Q: What does DFT-r2SCAN give for an O atom (bonded to 2 Ga and 1 Zn; 2.92 Å from the defect) at an O vacancy (charge 0; the missing O was bonded to 2 Ga and 2 Zn; nearest metals Ga at 1.2 Å, Ga at 1.6 Å, Zn at 2.4 Å, Zn at 2.4 Å and Zn at 3.4 Å) in amorphous Ga-Zn oxide (Ga:Zn = 1:1) (remark: not checked against measurements; a learned potential made the glass; with the core hole its sign may differ)?
A: The O 1s BE shift (initial state only) vs. mean O BE of the defect-free film is -0.24 eV and the change in the atom's initial-state O 1s binding energy on introducing the defect is 0.22 eV.

Task: estimate the DFT-r2SCAN result for an O atom (bonded to 3 Zn; 3.00 Å from the defect) at an O vacancy with one H 3.7 Å away (charge -1; as H on metal; the missing O was bonded to 1 In and 2 Zn; the metals nearest to the vacant site are In at 1.7 Å, Zn at 1.8 Å, Zn at 1.9 Å, Zn at 2.5 Å and Zn at 3.2 Å) in low-density non-crystalline InGaZnO4 (mass density 5.24 g/cm³) (remark: not checked against measurements; a learned potential made the glass; metals trap two of the electrons, and in HSE06 such forms are almost never as stable as charge +1; without the cell's charged background, about 0.2 eV higher per unit of positive charge; with the core hole its sign may differ).
Answer: O 1s BE shift (initial state only) vs. mean O BE of the defect-free film -0.49 eV and change in the atom's initial-state O 1s binding energy on introducing the defect 0.18 eV

Q: What does DFT-r2SCAN give for an O atom (bonded to 2 Ga and 2 Zn; to 1 In, 1 Ga and 2 Zn without the defect; 2.58 Å from the defect) at an O vacancy holding one H (charge +1; as H on metal; the missing O was bonded to 2 Ga and 1 Zn; nearest metals Ga at 1.7 Å, Zn at 2.1 Å, Ga at 2.8 Å, Zn at 2.9 Å and In at 3.4 Å) in amorphous indium gallium zinc oxide with an atomic ratio of In:Ga:Zn = 2:1:2 (remark: not checked against measurements; a learned potential made the glass; includes a lasting rearrangement of the glass; without the cell's charged background, about 0.2 eV higher per unit of positive charge; with the core hole its sign may differ)?
A: The O 1s BE shift (initial state only) vs. mean O BE of the defect-free film is 0.80 eV and the change in the atom's initial-state O 1s binding energy on introducing the defect is 0.59 eV.

Task: estimate the DFT-r2SCAN result for an O atom (bonded to 2 In and 1 Ga; 2.94 Å from the defect) at interstitial H (charge -1; as a hydroxyl; nearest metals In at 2.5 Å, In at 2.6 Å, In at 2.7 Å, Ga at 2.8 Å and Ga at 3.1 Å) in a-InGaO (In:Ga = 2:1) (remark: not checked against measurements; a learned potential made the glass; metals trap two of the electrons, and in HSE06 such forms are almost never as stable as charge +1; includes a lasting rearrangement of the glass; without the cell's charged background, about 0.2 eV higher per unit of positive charge; with the core hole its sign may differ).
Answer: O 1s BE shift (initial state only) vs. mean O BE of the defect-free film 0.08 eV and change in the atom's initial-state O 1s binding energy on introducing the defect -0.13 eV

Task: estimate the DFT-r2SCAN result for an O atom (bonded to 1 In and 2 Ga; 3.06 Å from the defect) at an O vacancy (charge +2; the missing O was bonded to 2 Ga and 1 Zn; nearest metals Ga at 2.0 Å, Zn at 2.1 Å, Zn at 2.7 Å, Ga at 3.2 Å and Ga at 3.2 Å) in amorphous indium gallium zinc oxide with an atomic ratio of In:Ga:Zn = 2:3:1 (remark: not checked against measurements; a learned potential made the glass; includes a lasting rearrangement of the glass; without the cell's charged background, about 0.2 eV higher per unit of positive charge; with the core hole its sign may differ).
Answer: O 1s BE shift (initial state only) vs. mean O BE of the defect-free film 0.43 eV and change in the atom's initial-state O 1s binding energy on introducing the defect 0.37 eV

Task: estimate the DFT-r2SCAN result for an O atom (bonded to 1 Ga and 2 Zn; 2.88 Å from the defect) at an O vacancy (charge 0; the missing O was bonded to 1 Ga and 3 Zn; nearest metals Zn at 1.4 Å, Ga at 1.7 Å, Zn at 2.5 Å, Zn at 2.7 Å and Zn at 2.8 Å) in a-GaZnO (Ga:Zn = 1:2) (remark: not checked against measurements; a learned potential made the glass; with the core hole its sign may differ).
Answer: O 1s BE shift (initial state only) vs. mean O BE of the defect-free film 0.01 eV and change in the atom's initial-state O 1s binding energy on introducing the defect 0.42 eV

Task: estimate the DFT-r2SCAN result for an O atom (bonded to 4 In; 3.26 Å from the defect) at interstitial H (charge -1; as a hydroxyl; nearest metals In at 2.5 Å, In at 2.7 Å, In at 2.9 Å, In at 2.9 Å and In at 3.1 Å) in In2O3 in the amorphous phase (remark: not checked against measurements; a learned potential made the glass; the structure isn't a minimum in HSE06; it may ionize in a larger cell; metals trap two of the electrons, and in HSE06 such forms are almost never as stable as charge +1; without the cell's charged background, about 0.2 eV higher per unit of positive charge; with the core hole its sign may differ).
Answer: O 1s BE shift (initial state only) vs. mean O BE of the defect-free film -0.01 eV and change in the atom's initial-state O 1s binding energy on introducing the defect -0.07 eV

Q: What does DFT-r2SCAN give for an O atom (bonded to 1 Ga and 2 Zn; 2.96 Å from the defect) at an O vacancy with one H 3.4 Å away (charge -1; as H on metal; the missing O was bonded to 1 Ga and 2 Zn; the metals nearest to the vacant site are Zn at 1.6 Å, Zn at 1.7 Å, Zn at 2.1 Å, Zn at 2.2 Å and Zn at 3.3 Å) in amorphous indium gallium zinc oxide with an atomic ratio of In:Ga:Zn = 1:1:4 (remark: not checked against measurements; a learned potential made the glass; it may ionize in a larger cell; metals trap two of the electrons, and in HSE06 such forms are almost never as stable as charge +1; includes a lasting rearrangement of the glass; without the cell's charged background, about 0.2 eV higher per unit of positive charge; with the core hole its sign may differ)?
A: The O 1s BE shift (initial state only) vs. mean O BE of the defect-free film is -0.44 eV and the change in the atom's initial-state O 1s binding energy on introducing the defect is 0.15 eV.

Q: What does DFT-r2SCAN give for an O atom (bonded to 1 In and 3 Zn; 3.34 Å from the defect) at an O vacancy holding two H (charge 0; as two H on metals; the missing O was bonded to 4 Zn; nearest metals Zn at 1.7 Å, Zn at 2.0 Å, Zn at 2.5 Å, Zn at 3.1 Å and Zn at 3.4 Å) in a-InZnO (In:Zn = 1:3) (remark: not checked against measurements; a learned potential made the glass; includes a lasting rearrangement of the glass; with the core hole its sign may differ)?
A: The O 1s BE shift (initial state only) vs. mean O BE of the defect-free film is -0.27 eV and the change in the atom's initial-state O 1s binding energy on introducing the defect is 0.15 eV.

Q: What does DFT-r2SCAN give for an O atom (bonded to 3 In and 1 Ga; 3.00 Å from the defect) at an O vacancy holding one H (charge +1; as H on metal; the missing O was bonded to 3 In; nearest metals In at 2.0 Å, In at 2.1 Å, In at 2.3 Å, Zn at 2.8 Å and Ga at 3.3 Å) in amorphous indium gallium zinc oxide with an atomic ratio of In:Ga:Zn = 3:1:1 (remark: not checked against measurements; a learned potential made the glass; includes a lasting rearrangement of the glass; without the cell's charged background, about 0.2 eV higher per unit of positive charge; with the core hole its sign may differ)?
A: The O 1s BE shift (initial state only) vs. mean O BE of the defect-free film is 0.22 eV and the change in the atom's initial-state O 1s binding energy on introducing the defect is -0.04 eV.

Task: estimate the DFT-r2SCAN result for an O atom (bonded to 3 Ga; 2.84 Å from the defect) at an O vacancy holding two H (charge +2; as one H on metal and a hydroxyl; the missing O was bonded to 3 Ga; nearest metals Ga at 1.7 Å, Ga at 2.1 Å, Ga at 2.9 Å, Ga at 3.3 Å and Ga at 3.4 Å) in Ga2O3 in the amorphous phase (remark: not checked against measurements; a learned potential made the glass; without the cell's charged background, about 0.2 eV higher per unit of positive charge; with the core hole its sign may differ).
Answer: O 1s BE shift (initial state only) vs. mean O BE of the defect-free film 0.49 eV and change in the atom's initial-state O 1s binding energy on introducing the defect 0.14 eV

Q: What does DFT-r2SCAN give for an O atom (bonded to 2 Ga and 1 Zn; 2.93 Å from the defect) at interstitial H (charge -1; as H on metal; nearest metals Zn at 1.6 Å, Zn at 1.8 Å, Ga at 2.5 Å, Zn at 3.1 Å and Zn at 3.3 Å) in amorphous indium gallium zinc oxide with an atomic ratio of In:Ga:Zn = 1:3:6 (remark: not checked against measurements; a learned potential made the glass; usually not the lowest form at this charge; without the cell's charged background, about 0.2 eV higher per unit of positive charge; with the core hole its sign may differ)?
A: The O 1s BE shift (initial state only) vs. mean O BE of the defect-free film is -0.15 eV and the change in the atom's initial-state O 1s binding energy on introducing the defect is 0.25 eV.

Q: What does DFT-r2SCAN give for an O atom (bonded to 1 In and 3 Zn; 3.47 Å from the defect) at an O vacancy (charge 0; the missing O was bonded to 1 In and 3 Zn; nearest metals Zn at 1.7 Å, Zn at 1.8 Å, In at 2.2 Å, Zn at 2.7 Å and In at 3.0 Å) in a-InZnO (In:Zn = 1:2) (remark: not checked against measurements; a learned potential made the glass; it may ionize in a larger cell; includes a lasting rearrangement of the glass; with the core hole its sign may differ)?
A: The O 1s BE shift (initial state only) vs. mean O BE of the defect-free film is 0.32 eV and the change in the atom's initial-state O 1s binding energy on introducing the defect is -0.34 eV.

Task: estimate the DFT-r2SCAN result for an O atom (bonded to 1 In, 1 Ga and 1 Zn; 3.44 Å from the defect) at an O vacancy holding one H (charge +1; as H on metal; the missing O was bonded to 2 Ga; nearest metals Ga at 1.8 Å, Ga at 2.4 Å, Zn at 2.7 Å, Ga at 2.9 Å and Zn at 3.0 Å) in amorphous indium gallium zinc oxide with an atomic ratio of In:Ga:Zn = 1:4:1 (remark: not checked against measurements; a learned potential made the glass; without the cell's charged background, about 0.2 eV higher per unit of positive charge; with the core hole its sign may differ).
Answer: O 1s BE shift (initial state only) vs. mean O BE of the defect-free film -0.33 eV and change in the atom's initial-state O 1s binding energy on introducing the defect 0.10 eV

Q: What does DFT-r2SCAN give for an O atom (bonded to 2 In and 1 Ga; 2.99 Å from the defect) at an O vacancy holding one H (charge +1; as H on metal; the missing O was bonded to 3 In; nearest metals In at 2.2 Å, In at 2.5 Å, In at 2.6 Å, In at 2.8 Å and Ga at 3.0 Å) in a-InGaO (In:Ga = 3:1) (remark: not checked against measurements; a learned potential made the glass; without the cell's charged background, about 0.2 eV higher per unit of positive charge; with the core hole its sign may differ)?
A: The O 1s BE shift (initial state only) vs. mean O BE of the defect-free film is 0.31 eV and the change in the atom's initial-state O 1s binding energy on introducing the defect is 0.21 eV.

Q: What does DFT-r2SCAN give for an O atom (neighbours Zn at 2.01 Å (which has 5 O), Zn at 2.02 Å (4 O), Zn at 2.12 Å (4 O), In at 2.21 Å (5 O)) in amorphous indium gallium zinc oxide with an atomic ratio of In:Ga:Zn = 5:1:6 (defect-free quenched configuration #7) (remark: not checked against measurements; a learned potential made the glass)?
A: The O 1s BE shift (initial state only) vs. mean O BE of the defect-free film is -0.08 eV.

Q: What does DFT-r2SCAN give for an O atom (bonded to 1 In and 2 Ga; 3.36 Å from the defect) at an O vacancy with two H 4.2 and 7.2 Å away (charge +2; as one H on metal and a hydroxyl; the missing O was bonded to 3 Ga; the metals nearest to the vacant site are Ga at 1.9 Å, Ga at 2.2 Å, Ga at 2.3 Å, Ga at 3.0 Å and Ga at 3.0 Å) in a-InGaO (In:Ga = 1:5) (remark: not checked against measurements; a learned potential made the glass; without the cell's charged background, about 0.2 eV higher per unit of positive charge; with the core hole its sign may differ)?
A: The O 1s BE shift (initial state only) vs. mean O BE of the defect-free film is -0.09 eV and the change in the atom's initial-state O 1s binding energy on introducing the defect is -0.28 eV.

Q: What does DFT-r2SCAN give for an O atom (neighbours Zn at 1.97 Å (which has 4 O), Zn at 2.00 Å (3 O), Zn at 2.06 Å (4 O), Zn at 2.16 Å (4 O); 1.76 Å from the defect) at an O vacancy holding one H (charge -1; as H on metal; the missing O was bonded to 1 Ga and 3 Zn; nearest metals Ga at 1.7 Å, Zn at 1.8 Å, Zn at 2.3 Å, Zn at 2.6 Å and Zn at 3.1 Å) in a-GaZnO (Ga:Zn = 1:5) (remark: not checked against measurements; a learned potential made the glass; it may ionize in a larger cell; metals trap two of the electrons, and in HSE06 such forms are almost never as stable as charge +1; without the cell's charged background, about 0.2 eV higher per unit of positive charge; with the core hole its sign may differ)?
A: The O 1s BE shift (initial state only) vs. mean O BE of the defect-free film is -0.54 eV and the change in the atom's initial-state O 1s binding energy on introducing the defect is -0.73 eV.

Task: estimate the DFT-r2SCAN result for an O atom (bonded to 2 In and 1 Zn; 3.96 Å from the defect) at an O vacancy holding two H (charge 0; as two H on metals; the missing O was bonded to 2 In and 2 Zn; nearest metals In at 2.1 Å, Zn at 2.3 Å, In at 2.4 Å, Zn at 2.6 Å and Zn at 3.7 Å) in amorphous indium gallium zinc oxide with an atomic ratio of In:Ga:Zn = 5:1:3 (remark: not checked against measurements; a learned potential made the glass; with the core hole its sign may differ).
Answer: O 1s BE shift (initial state only) vs. mean O BE of the defect-free film -0.29 eV and change in the atom's initial-state O 1s binding energy on introducing the defect -0.17 eV

Q: What does DFT-r2SCAN give for an O atom (bonded to 1 In and 3 Zn; 2.82 Å from the defect) at interstitial H (charge -1; as H on metal; nearest metals In at 1.8 Å, In at 2.0 Å, Zn at 2.9 Å, Zn at 3.1 Å and In at 3.4 Å) in a-InZnO (In:Zn = 2:1) (remark: not checked against measurements; a learned potential made the glass; usually not the lowest form at this charge; without the cell's charged background, about 0.2 eV higher per unit of positive charge; with the core hole its sign may differ)?
A: The O 1s BE shift (initial state only) vs. mean O BE of the defect-free film is -0.10 eV and the change in the atom's initial-state O 1s binding energy on introducing the defect is -0.03 eV.

Task: estimate the DFT-r2SCAN result for an O atom (bonded to 3 In and 1 Zn; 3.98 Å from the defect) at interstitial H (charge +1; as a hydroxyl; nearest metals Zn at 2.5 Å, Zn at 2.5 Å, In at 2.7 Å, In at 3.0 Å and In at 3.0 Å) in a-InZnO (In:Zn = 1:1) (remark: not checked against measurements; a learned potential made the glass; without the cell's charged background, about 0.2 eV higher per unit of positive charge; with the core hole its sign may differ).
Answer: O 1s BE shift (initial state only) vs. mean O BE of the defect-free film 0.28 eV and change in the atom's initial-state O 1s binding energy on introducing the defect -0.12 eV

Task: estimate the DFT-r2SCAN result for an O atom (bonded to 1 Ga and 2 Zn; to 2 Ga and 2 Zn without the defect; 2.28 Å from the defect) at an O vacancy (charge 0; the missing O was bonded to 2 Ga and 1 Zn; nearest metals Ga at 1.2 Å, Ga at 1.6 Å, Zn at 2.5 Å, Ga at 3.1 Å and Ga at 3.3 Å) in amorphous Ga-Zn oxide (Ga:Zn = 5:1) (remark: not checked against measurements; a learned potential made the glass; with the core hole its sign may differ).
Answer: O 1s BE shift (initial state only) vs. mean O BE of the defect-free film -0.56 eV and change in the atom's initial-state O 1s binding energy on introducing the defect 0.03 eV

Q: What does DFT-r2SCAN give for an O vacancy holding two H (charge 0) in amorphous In-Ga-Zn oxide (In:Ga:Zn = 2:1:3) (remark: not checked against measurements; a learned potential made the glass; with the core hole its sign may differ)?
A: The initial-state O 1s binding energy shift (averaged over O atoms within 4 Å of the defect, relative to the same atoms in the defect-free structure, mean of 7 sites) is 0.02 eV, the initial-state O 1s binding energy shift (averaged over O atoms within 4 Å of the defect, relative to the same atoms in the defect-free structure, minimum of 7 sites) is -0.10 eV, the initial-state O 1s core-electron binding energy shift (ΔCEBE) from the same atoms in the defect-free host, averaged over O within 4 Å of the defect, maximum of 7 sites sampled is 0.14 eV and the scatter (1σ) of the initial-state O 1s binding-energy shift among 7 sites, each averaged over the O within 4 Å of the defect, relative to the same atoms without it is 0.08 eV.

Task: estimate the DFT-r2SCAN result for an O atom (neighbours In at 2.04 Å (which has 6 O), In at 2.07 Å (5 O), In at 2.12 Å (6 O); 2.58 Å from the defect) at an O vacancy (charge 0; the missing O was bonded to 3 In and 1 Ga; nearest metals Ga at 1.6 Å, In at 2.0 Å, In at 2.6 Å, In at 2.6 Å and In at 3.6 Å) in amorphous indium gallium zinc oxide with an atomic ratio of In:Ga:Zn = 3:2:1 (remark: not checked against measurements; a learned potential made the glass; with the core hole its sign may differ).
Answer: O 1s BE shift (initial state only) vs. mean O BE of the defect-free film -0.05 eV and change in the atom's initial-state O 1s binding energy on introducing the defect 0.40 eV

Task: estimate the DFT-r2SCAN result for an O atom (bonded to 1 In, 1 Ga and 1 Zn; 2.85 Å from the defect) at interstitial H (charge -1; as H on metal; nearest metals In at 1.8 Å, In at 2.3 Å, Ga at 2.4 Å, Ga at 2.7 Å and Ga at 3.1 Å) in amorphous In-Ga-Zn oxide (In:Ga:Zn = 1:3:2) (remark: not checked against measurements; a learned potential made the glass; usually not the lowest form at this charge; includes a lasting rearrangement of the glass; without the cell's charged background, about 0.2 eV higher per unit of positive charge; with the core hole its sign may differ).
Answer: O 1s BE shift (initial state only) vs. mean O BE of the defect-free film -0.24 eV and change in the atom's initial-state O 1s binding energy on introducing the defect 0.33 eV

Task: estimate the DFT-r2SCAN result for an O atom (neighbours Ga at 1.84 Å (which has 4 O), Ga at 1.84 Å (4 O), In at 2.16 Å (6 O); 3.86 Å from the defect) at an O vacancy (charge 0; the missing O was bonded to 1 In and 2 Ga; nearest metals Ga at 1.4 Å, In at 1.9 Å, Ga at 2.2 Å, In at 3.6 Å and Ga at 3.7 Å) in amorphous In-Ga oxide (In:Ga = 1:1) (remark: not checked against measurements; a learned potential made the glass; with the core hole its sign may differ).
Answer: O 1s BE shift (initial state only) vs. mean O BE of the defect-free film 0.33 eV and change in the atom's initial-state O 1s binding energy on introducing the defect 0.59 eV

Q: What does DFT-r2SCAN give for an O atom (bonded to 1 In, 1 Ga and 1 Zn; 3.05 Å from the defect) at an O vacancy holding one H (charge +1; as H on metal; the missing O was bonded to 1 Ga and 3 Zn; nearest metals Zn at 1.8 Å, Zn at 1.8 Å, Zn at 2.2 Å, Ga at 2.7 Å and Zn at 3.3 Å) in amorphous indium gallium zinc oxide with an atomic ratio of In:Ga:Zn = 1:1:2 (remark: not checked against measurements; a learned potential made the glass; without the cell's charged background, about 0.2 eV higher per unit of positive charge; with the core hole its sign may differ)?
A: The O 1s BE shift (initial state only) vs. mean O BE of the defect-free film is -0.04 eV and the change in the atom's initial-state O 1s binding energy on introducing the defect is 0.05 eV.

Task: estimate the DFT-r2SCAN result for an O atom (bonded to 2 In and 2 Zn; 3.00 Å from the defect) at an O vacancy holding two H (charge 0; as two H on metals; the missing O was bonded to 2 In and 2 Zn; nearest metals Zn at 1.9 Å, In at 2.2 Å, In at 2.5 Å, Zn at 2.7 Å and Zn at 3.6 Å) in a-InZnO (In:Zn = 1:5) (remark: not checked against measurements; a learned potential made the glass; with the core hole its sign may differ).
Answer: O 1s BE shift (initial state only) vs. mean O BE of the defect-free film 0.63 eV and change in the atom's initial-state O 1s binding energy on introducing the defect -0.03 eV

Task: estimate the DFT-r2SCAN result for an O atom (bonded to 2 Ga and 1 Zn; to 2 Ga and 2 Zn without the defect; 3.95 Å from the defect) at interstitial H (charge -1; as a hydroxyl; nearest metals Ga at 2.5 Å, Ga at 2.5 Å, In at 2.6 Å, In at 2.7 Å and In at 2.8 Å) in amorphous indium gallium zinc oxide with an atomic ratio of In:Ga:Zn = 4:1:1 (remark: not checked against measurements; a learned potential made the glass; the structure isn't a minimum in HSE06; metals trap two of the electrons, and in HSE06 such forms are almost never as stable as charge +1; without the cell's charged background, about 0.2 eV higher per unit of positive charge; with the core hole its sign may differ).
Answer: O 1s BE shift (initial state only) vs. mean O BE of the defect-free film 0.14 eV and change in the atom's initial-state O 1s binding energy on introducing the defect 0.27 eV

Q: What does DFT-r2SCAN give for an O atom (bonded to 3 In and 1 Zn; 3.11 Å from the defect) at an O vacancy holding one H (charge -1; as H on metal; the missing O was bonded to 3 In; nearest metals In at 1.7 Å, In at 1.9 Å, In at 2.3 Å, Zn at 3.0 Å and In at 3.8 Å) in a-InZnO (In:Zn = 5:1) (remark: not checked against measurements; a learned potential made the glass; it may ionize in a larger cell; metals trap two of the electrons, and in HSE06 such forms are almost never as stable as charge +1; without the cell's charged background, about 0.2 eV higher per unit of positive charge; with the core hole its sign may differ)?
A: The O 1s BE shift (initial state only) vs. mean O BE of the defect-free film is -0.12 eV and the change in the atom's initial-state O 1s binding energy on introducing the defect is -0.01 eV.

Q: What does DFT-r2SCAN give for an O atom (bonded to 1 In and 2 Ga; 3.34 Å from the defect) at an O vacancy holding two H (charge +2; as one H on metal and a hydroxyl; the missing O was bonded to 1 In and 2 Ga; nearest metals Ga at 1.9 Å, In at 2.2 Å, Ga at 2.5 Å, Ga at 2.8 Å and Ga at 3.6 Å) in a-InGaO (In:Ga = 1:2) (remark: not checked against measurements; a learned potential made the glass; without the cell's charged background, about 0.2 eV higher per unit of positive charge; with the core hole its sign may differ)?
A: The O 1s BE shift (initial state only) vs. mean O BE of the defect-free film is 0.04 eV and the change in the atom's initial-state O 1s binding energy on introducing the defect is 0.27 eV.

Q: What does DFT-r2SCAN give for an O atom (bonded to 2 Ga and 1 Zn; 3.30 Å from the defect) at an O vacancy holding one H (charge -1; as H on metal; the missing O was bonded to 1 In, 1 Ga and 1 Zn; nearest metals Ga at 1.8 Å, Zn at 2.5 Å, In at 2.6 Å, Zn at 3.0 Å and In at 3.5 Å) in amorphous indium gallium zinc oxide with an atomic ratio of In:Ga:Zn = 4:2:3 (remark: not checked against measurements; a learned potential made the glass; it may ionize in a larger cell; metals trap two of the electrons, and in HSE06 such forms are almost never as stable as charge +1; without the cell's charged background, about 0.2 eV higher per unit of positive charge; with the core hole its sign may differ)?
A: The O 1s BE shift (initial state only) vs. mean O BE of the defect-free film is -0.03 eV and the change in the atom's initial-state O 1s binding energy on introducing the defect is -0.08 eV.